optB88-vdW//r2SCAN+rVV10 run on clean (111) facet of Cu, 2,2,6,6-tetramethyl-3,5-heptanedione (enol) adsorbed, 1.48 nm² cell (remark: not checked against measurements) finished: molecular adsorption energy (negative if bound) = -0.93 eV
r2SCAN+rVV10 run on methylated amorphous SiO2 (a model of SiOCH), with 2.8 Si-CH3 and 1.4 OH per nm², RuO4 adsorbed on a full inhibitor layer of butyltrihydroxysilane (bound by Si(nBu)(OH)3 → SiC4H11O3* + H*; 2.8 per nm²), less one molecule per cell,, 1.45 nm² cell (remark: not checked against measurements; one patch of a glass that a learned potential made; the slab may have a lower form) finished: molecular adsorption energy (negative if bound) = -0.83 eV
HSE06-D3(BJ)//r2SCAN+rVV10 run on a-Si3N4 surface bearing 4.3 NH2 groups and 4.3 NH groups per nm², HfI4 adsorbed on a full inhibitor layer of acetylacetone (enol) (bound by Hacac + NH2* → C5H7O2* + NH3; 3.4 per nm²), 1.16 nm² cell (remark: not checked against measurements; one patch of a glass that a learned potential made; the slab has a lower form) finished: molecular adsorption energy (negative if bound) = -1.71 eV
optB88-vdW//r2SCAN+rVV10 run on bare Ru(0001), butyl(dimethylamino)dimethylsilane adsorbed, 1.01 nm² cell (remark: not checked against measurements; crowded by its periodic images) finished: molecular adsorption energy (negative if bound) = -1.52 eV